{"compound": "BiSbTe3", "system": "2D form, +1.5% biaxial strain in its plane", "method": "r2SCAN meta-GGA", "remark": "doubtful", "ionisation energy [eV]": 5.46}
{"compound": "ordered InSe0.5S0.5", "system": "2D form", "method": "DFT (PBEsol)", "remark": "doubtful", "ionisation energy [eV]": 6.31}